chlorine incorporated in place of oxygen in an amorphous oxide of In, Ga and Zn in the atomic ratio 1:2:1 (mean across sites) was studied in HISS + transition-state theory with r2SCAN prefactors (remark: a learned potential made the glass; not checked against measurements; a lower hop is often missed; one hop doesn't show how mobile it is), where its log10 of the lowest-barrier hop rate per second, charge +1, Cl moving to another site, at 100 °C equals -17.7, its log10 of the lowest-barrier hop rate per second, charge +1, Cl moving to another site, at 250 °C equals -9.0 and its log10 of the lowest-barrier hop rate per second, charge +1, Cl moving to another site, at 400 °C equals -4.2.